First-principles data

At the GGA-PBEsol level, rhombohedral NiBaF6 in R-3m, no. 166 (+4.5% (0001) biaxial strain) shows a mean in-plane stress, positive in tension of 3.127 GPa.

At the GGA-PBEsol level, trigonal HgAsSb in P3m1, no. 156 (-1% (0001) biaxial strain) shows a mean in-plane stress, positive in tension of -0.442 GPa.

According to r²SCAN+rVV10, tetragonal Pt3Fe in I4/mmm, no. 139 (+1.5% biaxial strain in (001), no Poisson relaxation) has a mean in-plane stress, positive in tension of 7.541 GPa.

At the GGA-PBEsol level, pyrochlore-type In2Si2O7 (+2% biaxial strain in (001), no Poisson relaxation) shows a mean in-plane stress, positive in tension of 10.66 GPa.

According to GGA-PBEsol, hexagonal Tl3AgAu2Ca3 in P-62m, no. 189 (+3% biaxial strain in (0001), no Poisson relaxation) has a mean in-plane stress, positive in tension of 3.509 GPa.

At the GGA-PBEsol level, cubic K3SbO4 in P-43n, no. 218 (-4.5% biaxial strain in (001), no Poisson relaxation) shows a mean in-plane stress, positive in tension of -4.783 GPa.

At the GGA-PBEsol level, tetragonal ZnIr2Fe in P4/mmm, no. 123 (+3% (001) biaxial strain) shows a mean in-plane stress, positive in tension of 5.430 GPa.

According to r²SCAN, hexagonal Sc5Ge3 in P6_3/mcm, no. 193 (+3% (0001) biaxial strain) has a mean in-plane stress, positive in tension of 6.468 GPa.

At the r²SCAN level, monoclinic Cu4SrBa3O8 in Cm, no. 8 (+1% (010) biaxial strain) shows a mean in-plane stress, positive in tension of 1.715 GPa.

According to r²SCAN, orthorhombic CuNa2SbS4 in Amm2, no. 38 (-1.5% (001) biaxial strain) has a mean in-plane stress, positive in tension of -0.686 GPa.

At the r²SCAN level, foordite (Nb2SnO6) (+4.5% (001) biaxial strain) shows a mean in-plane stress, positive in tension of 8.807 GPa.

At the r²SCAN level, triclinic Hg2Cu4SiGeS4Se4 in P1, no. 1 (-2.4% biaxial strain in (010), no Poisson relaxation) shows a mean in-plane stress, positive in tension of -4.422 GPa.

According to GGA-PBEsol, KYbBr3 in Pm-3m (+1.5% biaxial strain in the (111) plane) (remark: 4f levels left out) has a mean in-plane stress, positive in tension of 0.455 GPa.

At the r²SCAN level, triclinic SnBa4Ge3O12 in P1, no. 1 (-2% (001) biaxial strain) shows a mean in-plane stress, positive in tension of -2.218 GPa.

According to GGA-PBEsol, tetragonal Zn3Hf5 in P4/mmm, no. 123 (-3% biaxial strain in (001), no Poisson relaxation) has a mean in-plane stress, positive in tension of -8.654 GPa.

According to r²SCAN, Lu2Cr2C3 in C2/m (+1.6% biaxial strain in the (100) plane, other dimensions held) has a mean in-plane stress, positive in tension of 5.883 GPa.